| Formula | Space group | Case | Functional | Theoretical smallest direct gap [eV] |
|---|---|---|---|---|
| ordered In0.6Ga0.4Sb | I-4m2, No. 119 | (100) slab, 6.7 Å film | HSE06 | 0.706 |